DFT results

- ordered Zr0.5Ti0.5VCo2Si2 (Pm): DFT-PBEsol (remark: doubtful: it includes the strain energy of another functional's geometry) enthalpy of mixing ΔH_mix from the Pmn21 end members TiVCo2Si2 and ZrVCo2Si2 3.043 meV/atom